Computed values

With rev-vdW-DF2, we obtain for Si2Cl6 adsorbed on Ni/Si-terminated NiSi(111) precovered with 1.7 CH2CHCH2 per nm² (1.16 nm² cell) a length of the Cl–Si bond in the adsorbed state of 2.05 Å and an intramolecular Si–Si bond length of the adsorbed species of 2.37 Å.

With rev-vdW-DF2, we obtain for the SiHCl3 adsorbate on the silicon-terminated (111) face of NiSi2 already covered by 15.6 additional silicon atoms per square nanometer (surface cell area 1.15 nm²) a length of the Cl–Si bond in the adsorbed state of 2.05 Å and a length of the Si–H bond in the adsorbed state of 1.48 Å.